formula, space group, theory, remark, result
tetragonal Au1 Rh1 Zn2, P4/mmm, r2SCAN, -, avg. Bader vol. (Rh) 16.6 Å3; avg. Bader vol. (Au) 19.3 Å3; avg. Bader vol. (Zn) 10.8 Å3
trigonal Al2 Sn2 Sr1, P-3m1, r2SCAN, -, n(Al 3p) per atom summed over filled states 1.9; occupied Al 3p band centre relative to EF -3.96 eV; n(Sn 5s) per atom summed over filled states 1.4; occupied Sn 5s band centre relative to EF -7.67 eV; n(Sn 5p) per atom summed over filled states 3.4; occupied Sn 5p band centre relative to EF -2.59 eV
triclinic C9H6Cl4N4O2, P-1, HSE06, -, theoretical band gap Eg 1.8 eV
orthorhombic Mn1 Pd11, Immm, r2SCAN, -, magnetic polarization J 0.53 T; spin polarization at EF -51 %
tetragonal Ba2 Pd4 Rh1 Sb3, P-4m2, r2SCAN, -, n(Ba 5p) per atom summed over filled states 6.0; occupied Ba 5p band centre relative to EF -13.32 eV; n(Rh 4d) per atom summed over filled states 8.5; occupied Rh 4d band centre relative to EF -1.66 eV; n(Pd 4d) per atom summed over filled states 9.4; occupied Pd 4d band centre relative to EF -3.16 eV
orthorhombic Ga1 Rh5 Sn2, Pbam, r2SCAN, -, EFG tensor eigenvalue Vzz for Ga 4.93 ×10²¹ V/m²; EFG asymmetry (Ga) 0.35; Ga quadrupolar coupling constant CQ (absolute value) 20.4 MHz; highest ν_NQR(Ga) 10.4 MHz; EFG tensor eigenvalue Vzz for Sn 8.20 ×10²¹ V/m²; EFG asymmetry (Sn) 0.42
tetragonal Ir2 Ni1 Zr1, P4/mmm, r2SCAN, -, volume per atom 15 A^3/atom
orthorhombic Ge1 Ni1 Ti1, Pnma, r2SCAN, -, C44 93.7 GPa; C55 96.1 GPa; C66 117 GPa
AgAu2Zn6, C2/m, r2SCAN, elastically unstable, C46 32.1 GPa
rhombohedral Ag6 Ga3 Sr2, R-3c, r2SCAN, -, Re(ε) at 633 nm -8.3; imaginary part of the dielectric function at 633 nm 21
tetragonal Pd1 Pt5, P4/mmm, r2SCAN, -, volume per atom 15 A^3/atom
trigonal C2 Nb1 Sc3 Sn2, P3m1, r2SCAN, -, orbital-resolved DOS at EF for Sc 3d (eV⁻¹ per Sc atom) 0.84; orbital-resolved DOS at EF for Nb 4d (eV⁻¹ per Nb atom) 1.06; orbital-resolved DOS at EF for Sn 5s (eV⁻¹ per Sn atom) 0.039; orbital-resolved DOS at EF for Sn 5p (eV⁻¹ per Sn atom) 0.32; orbital-resolved DOS at EF for C 2p (eV⁻¹ per C atom) 0.079
monoclinic Ca2 Co4 Ga2 La1, C2/m, r2SCAN, -, Fermi-level density of states 0.51 per eV per atom
β-ZrNiH, Cmcm, r2SCAN, -, interband contribution to ε2 at 3 eV 12; interband contribution to ε2 at 5 eV 8.6
Cs2Cu2Sb2Se5, P-1, r2SCAN+rVV10, -, K0 23 GPa
monoclinic Ag2 Ba3 P4, C2/m, r2SCAN+rVV10, -, mean net atomic charge of Ba from Bader analysis 1.27 e; mean net atomic charge of Ag from Bader analysis -0.18 e; mean net atomic charge of P from Bader analysis -0.86 e
TiPt5, Cmmm, r2SCAN, -, C11 350 GPa; C12 215 GPa; C13 213 GPa; C22 353 GPa; C23 200 GPa; C33 352 GPa
orthorhombic Fr1 Sb1 Te3 Zn1, Cmcm, r2SCAN+rVV10, -, R at λ = 450 nm 39 %; R at λ = 550 nm 45 %; R at λ = 633 nm 41 %; R at λ = 650 nm 41 %
Ca2Pt4CuSb3, P-4m2, r2SCAN, -, Fermi-level DOS including spin-orbit effects 0.40 per eV per atom
triclinic C13H11NSSe, P-1, r2SCAN+rVV10, -, "conduction-band density-of-states effective mass 11 m_0; effective density of states at the conduction band edge at 300 K 9.1e+20 per cm³; energy separation to the next conduction band 0.06 eV; mh 4.5 m_0; m*_DOS,h 4.2 m_0; valence band effective density of states Nv at 300 K 2.1e+20 per cm³"
monoclinic O12 P4 V1, C2/c, r2SCAN+U shifted to the HSE06 gap, -, long-wavelength refractive index 1.72; ion-clamped dielectric constant 2.96; optical constant n at 589 nm 1.77; zero-frequency electronic birefringence Δn(0) 0.126; Δn at 589 nm 0.159; Abbe number Vd 18
orthorhombic Pd1 Pt1 Zn1, Cmcm, r2SCAN, -, Fermi-level density of states 0.41 per eV per atom
tetragonal Al1 Ba1 Sn1 Zn2, I4mm, r2SCAN, "metallic, and in good metals electrons carry most of the heat", Wiedemann–Franz electronic thermal conductivity at 300 K 27 W/m·K; bulk-to-shear modulus ratio 1.88; longitudinal wave velocity 3.90 km s⁻¹; transverse sound velocity 2.17 km s⁻¹; mean sound velocity vm 2.42 km s⁻¹; T_Debye 249 K; minimum phonon thermal conductivity 0.55 W/m·K
orthorhombic tetrabromophosphonium tribromide, Pnma, r2SCAN+rVV10, -, C11 21.1 GPa; C12 10.7 GPa; C13 15.6 GPa; C22 13.0 GPa; C23 7.0 GPa; C33 19.5 GPa